Computed values

Crystal & Space group & Theory & Remark & Formation energy [eV/atom] & experiment \\
\hline
In3GaAs4 & Amm2 & DFT (PBEsol) & - & -0.21 & - \\
AgNiLa$_{2}$ & R3m & vdW-DF & - & -0.23 & - \\
PtSnNbS$_{6}$ & P3m1 & optB88-vdW & - & -0.75 & - \\
Hg$_{5}$SSe$_{3}$Te & Imm2 & rVV10 & doubtful: it includes the strain energy of another functional's geometry & -0.08 & - \\
Ag2InGaTe4 & I-42m & r2SCAN meta-GGA & - & -0.34 & - \\
Al$_{6}$ZrHf$_{2}$ & P6/mmm & revTPSS & - & -0.38 & - \\
ordered Sc$_{0.8}$Al$_{0.2}$N & I4/m & DFT-LDA & doubtful: it includes the strain energy of another functional's geometry & -2.18 & - \\
La4Cu2AuGe & Pmm2 & MACE-MPA-0 (machine-learned potential) & - & -0.49 & - \\
Rh$_{2}$RuTi$_{3}$ & P4/mmm & PET-OMat-S (machine-learned potential) & - & -0.73 & - \\
Sn$_{2}$HgBeAs$_{4}$ & I$\bar{4}$2m & HSE06 hybrid DFT & - & -0.16 & - \\
CuScSrTe$_{3}$ & P2$_{1}$/m & rVV10 & doubtful: it includes the strain energy of another functional's geometry & -1.07 & - \\
AlGa$_{2}$Ti & I4/mmm & TM & - & -0.45 & - \\
SiPtO$_{4}$ & I4$_{1}$md & DFT-LDA & - & -1.93 & - \\
ScPdNiIn & F-43m & MACE-MPA-0 (machine-learned potential) & - & -0.61 & - \\
L12 PtFe$_{3}$ & Pm$\bar{3}$m & AM05 & - & -0.04 & - \\
Cs2ZnCl5 & P4/mmm & HSE06 hybrid DFT & - & -1.39 & - \\
CaLi$_{2}$I$_{4}$ & C2/m & DFT (PBEsol) & - & -1.55 & - \\
Cu$_{2}$LaMg & Fm$\bar{3}$m & TM & - & -0.05 & - \\
CuCaF$_{6}$ & R$\bar{3}$ & DFT-LDA & doubtful: it includes the strain energy of another functional's geometry & -2.31 & - \\
AlMgB$_{4}$ & P6/mmm & TM & - & -0.18 & - \\
dimolybdenum carbide (Mo$_{2}$C) & P$\bar{3}$1m & PET-OMAD-S (machine-learned potential) & - & -0.20 & Mo2C (hexagonal, P63/mmc): formation enthalpy = -11 kcal/mol, or -0.159 eV/atom \\
In$_{2}$TlMo$_{3}$Hf$_{6}$ & Cmmm & AM05 & doubtful: it includes the strain energy of another functional's geometry & -0.18 & - \\
L12 PbPt$_{3}$ & Pm$\bar{3}$m & r2SCAN meta-GGA & - & -0.12 & - \\
Ti$_{2}$ZrScAs$_{2}$ & I4mm & HSE06 hybrid DFT & - & -1.13 & - \\